First-principles data

Q: What does r2SCAN give for intermetallic CaCd$_{2}$ (Imma)?
A: The solar absorptance of a flat surface is 31 %, the localized surface plasmon resonance quality factor −ε$_{1}$/ε$_{2}$ at 350 nm is 0.42, the reflectivity R(λ = 350 nm) is 45 %, the visible light transmittance of a film 10 nm thick is 32 %, the polarised reflectance contrast ΔR at 350 nm is 19 points and the intermediate-to-maximum principal plasma frequency ratio is 0.99.

Task: estimate the r2SCAN+rVV10 result for Lu2In3Sn3 (R-3m).
Answer: solar absorptance of a flat surface 24 %, localized surface plasmon resonance quality factor −ε$_{1}$/ε$_{2}$ at 633 nm 0.87, reflectivity R(λ = 633 nm) 75 %, visible light transmittance of a film 10 nm thick 19 %, polarised reflectance contrast ΔR at 633 nm 0 points and avg. imaginary dielectric constant from band-to-band transitions (800–2500 nm) 53.5

Task: estimate the r2SCAN result for tantalum carbide (TaC) (P6$_{3}$/mmc).
Answer: solar absorptance of a flat surface 42 %, localized surface plasmon resonance quality factor −ε$_{1}$/ε$_{2}$ at 800 nm 0.00, reflectivity R(λ = 800 nm) 57 %, visible light transmittance of a film 10 nm thick 18 %, polarised reflectance contrast ΔR at 800 nm 2 points and intermediate-to-maximum principal plasma frequency ratio 1

Task: estimate the r2SCAN result for zirconium copper silicide (ZrCuSi) (Pnma).
Answer: solar absorptance of a flat surface 49 %, localized surface plasmon resonance quality factor −ε$_{1}$/ε$_{2}$ at 633 nm 0.00, reflectivity R(λ = 633 nm) 49 %, visible light transmittance of a film 10 nm thick 24 %, polarised reflectance contrast ΔR at 633 nm 6 points and avg. imaginary dielectric constant from band-to-band transitions (800–2500 nm) 27.2

Q: What does r2SCAN give for intermetallic SrGa$_{4}$ (I4/mmm)?
A: The solar absorptance of a flat surface is 38 %, the localized surface plasmon resonance quality factor −ε$_{1}$/ε$_{2}$ at 633 nm is 0.00, the reflectivity R(λ = 633 nm) is 57 % and the visible light transmittance of a film 10 nm thick is 16 %.

Q: What does r2SCAN give for cubic Heusler LuPt$_{2}$In?
A: The solar absorptance of a flat surface is 25 %, the localized surface plasmon resonance quality factor −ε$_{1}$/ε$_{2}$ at 633 nm is 2.11, the reflectivity R(λ = 633 nm) is 80 %, the visible light transmittance of a film 10 nm thick is 55 %, the polarised reflectance contrast ΔR at 633 nm is 0 points and the intermediate-to-maximum principal plasma frequency ratio is 1.

Q: What does r2SCAN give for Pd$_{2}$SnPo (P$\bar{6}$m2)?
A: The solar absorptance of a flat surface is 34 %, the localized surface plasmon resonance quality factor −ε$_{1}$/ε$_{2}$ at 633 nm is 0.63, the reflectivity R(λ = 633 nm) is 67 % and the visible light transmittance of a film 10 nm thick is 25 %.

Q: What does r2SCAN+rVV10 give for niobium palladium silicide (NbPdSi) (Pnma)?
A: The solar absorptance of a flat surface is 46 %, the localized surface plasmon resonance quality factor −ε$_{1}$/ε$_{2}$ at 633 nm is 0.00, the reflectivity R(λ = 633 nm) is 52 %, the visible light transmittance of a film 10 nm thick is 20 %, the polarised reflectance contrast ΔR at 633 nm is 5 points and the avg. imaginary dielectric constant from band-to-band transitions (800–2500 nm) is 29.0.